Simulation summary

Within r2SCAN+rVV10, Ho2SnI2 (R-3m) is found to have a shear modulus of 15 GPa and an E-modulus of 38 GPa.
Within r2SCAN+rVV10, CsTi2OTe2 (P4/mmm) is found to have a volume of 25.1 Å³ per atom.
Within r2SCAN+U, SrCo2(AsO4)2 (P-1) is found to have a net spin moment of 0.00 Bohr magnetons per atom.
The (1 0 0) face of BiSc15Mo8O48 (Fmm2) was studied in DFT (r2SCAN), where its surface formation energy equals 0.84 J m⁻².